r²SCAN+rVV10 gives KCuS [I4/mmm] an enthalpy of formation of -0.80 eV per atom.

HSE06+D3 gives MoSbO5 [Pc] an enthalpy of formation of -1.60 eV per atom.